Calculated properties

polar orthorhombic (Pca21) Hf0.5Zr0.5O2 with Zn on 3.12% of the cation sites and W on 3.12% of the cation sites, no applied stress, one quasirandom Hf15Zr15ZnWO64 supercell, single-domain homogeneous reversal, Pbcm-mediated, O crossing from one side of the cation planes to the other | r2SCAN (remark: the same calculation in r2SCAN+rVV10 missed its lab check; real films switch at far lower fields) | E_c (intrinsic, max. path slope, forward): 16.5 MV/cm | theoretical intrinsic coercivity from the steepest slope of the polarization-reversal path, backward: 16.4 MV/cm
polar Pca2₁ HfO2 containing Sr on 6.25% of cation sites together with compensating O-site vacancies on 3.12% of O sites, (001) film, -2% biaxial strain, Hf30Sr2O62 SQS cell, homogeneous polarization switching via the tetragonal phase | r2SCAN+rVV10 (remark: this method missed its lab check; the tetragonal structure is distorted; real films switch at far lower fields) | E_c (intrinsic, max. path slope, forward): 18.3 MV/cm | theoretical intrinsic coercivity from the steepest slope of the polarization-reversal path, backward: 8.9 MV/cm
polar orthorhombic (Pca21) Hf0.5Zr0.5O2 with Ti on 12.5% of the cation sites, (111) film at 0% biaxial strain, one quasi-random Hf14Zr14Ti4O64 cell, uniform polarization reversal with oxygen crossing the cation planes, through Pbcm | LDA (remark: the same calculation in r2SCAN+rVV10 missed its lab check; real films switch at far lower fields) | E_c (intrinsic, max. path slope, forward): 14.5 MV/cm | theoretical intrinsic coercivity from the steepest slope of the polarization-reversal path, backward: 15.4 MV/cm
polar orthorhombic (Pca21) ZrO2 with Sr on 3.12% of the cation sites and W on 3.12% of the cation sites, fully relaxed, one Zr30SrWO64 SQS, uniform switching through the tetragonal P4_2/nmc structure | r2SCAN (remark: the same calculation in r2SCAN+rVV10 missed its lab check; real films switch at far lower fields) | E_c (intrinsic, max. path slope, forward): 8.2 MV/cm | theoretical intrinsic coercivity from the steepest slope of the polarization-reversal path, backward: 7.8 MV/cm
ZnO (wurtzite), Na content 8.33% and Ga content 8.33% of cation sites, unstressed, one Zn40Na4Ga4O48 SQS, uniform polarity inversion across the flat-layer hexagonal state | r2SCAN+rVV10 (remark: this method missed its lab check; real films switch at far lower fields) | E_c (intrinsic, max. path slope, forward): 14.4 MV/cm | theoretical intrinsic coercivity from the steepest slope of the polarization-reversal path, backward: 13.6 MV/cm
polar orthorhombic (Pca21) Hf0.5Zr0.5O2 with Zn on 3.12% of the cation sites and compensating vacancies on 1.56% of the O sites, (001) film at -2% biaxial strain, one quasi-random Zr16Hf15ZnO63 cell, uniform polarization reversal with the polar and spacer layers swapping roles | r2SCAN (remark: the same calculation in r2SCAN+rVV10 missed its lab check; real films switch at far lower fields) | E_c (intrinsic, max. path slope, forward): 12.6 MV/cm | theoretical intrinsic coercivity from the steepest slope of the polarization-reversal path, backward: 10.5 MV/cm
polar Pca2₁ ZrO2 containing Er on 6.25% of cation sites together with compensating O-site vacancies on 1.56% of O sites, (001) film, +2% biaxial strain, Zr30Er2O63 SQS cell, homogeneous polarization switching with polar and spacer layers interchanged | r2SCAN+rVV10 (remark: this method missed its lab check; the path passes a structure below both polar states; probably an upper bound; real films switch at far lower fields) | E_c (intrinsic, max. path slope, forward): 24.0 MV/cm | theoretical intrinsic coercivity from the steepest slope of the polarization-reversal path, backward: 22.8 MV/cm
polar Pca2₁ phase of ZrO2 with 6.25 cat.% Y and Cl on 3.12% of anion sites, fully relaxed, one Zr30Y2O62Cl2 SQS, uniform switching through the tetragonal P4_2/nmc structure | LDA (remark: the same calculation in r2SCAN+rVV10 missed its lab check; real films switch at far lower fields) | E_c (intrinsic, max. path slope, forward): 12.3 MV/cm | theoretical intrinsic coercivity from the steepest slope of the polarization-reversal path, backward: 9.7 MV/cm
polar Pca2₁ Hf0.5Zr0.5O2 containing Gd on 12.5% of cation sites together with compensating O-site vacancies on 3.12% of O sites, film orientation (001), biaxial strain 0%, one Hf14Zr14Gd4O62 SQS, switching path: uniform, via Pbcm, oxygen through the cation planes | r2SCAN (remark: the same calculation in r2SCAN+rVV10 missed its lab check; real films switch at far lower fields) | E_c (intrinsic, max. path slope, forward): 20.5 MV/cm | theoretical intrinsic coercivity from the steepest slope of the polarization-reversal path, backward: 30.4 MV/cm
polar Pca2₁ phase of Hf0.5Zr0.5O2 with 12.5 cat.% Y and F on 6.25% of anion sites, fully relaxed, one Hf14Zr14Y4O60F4 SQS, uniform switching through the tetragonal P4_2/nmc structure | LDA (remark: the same calculation in r2SCAN+rVV10 missed its lab check; the tetragonal structure is distorted; real films switch at far lower fields) | E_c (intrinsic, max. path slope, forward): 10.1 MV/cm | theoretical intrinsic coercivity from the steepest slope of the polarization-reversal path, backward: 10.4 MV/cm
AlN (wurtzite), B content 4.17% and Gd content 4.17% of cation sites, unstressed, one Al44B2Gd2N48 SQS, uniform polarity inversion across the flat-layer hexagonal state | r2SCAN (remark: the same calculation in r2SCAN+rVV10 missed its lab check; real films switch at far lower fields) | E_c (intrinsic, max. path slope, forward): 34.2 MV/cm | theoretical intrinsic coercivity from the steepest slope of the polarization-reversal path, backward: 35.8 MV/cm
GaN (wurtzite), Be content 25% and Hf content 25% of cation sites, unstressed, one Ga24Be12Hf12N48 SQS, uniform polarity inversion across the flat-layer hexagonal state | r2SCAN+rVV10 (remark: this method missed its lab check; real films switch at far lower fields) | E_c (intrinsic, max. path slope, forward): 23.6 MV/cm | theoretical intrinsic coercivity from the steepest slope of the polarization-reversal path, backward: 20.3 MV/cm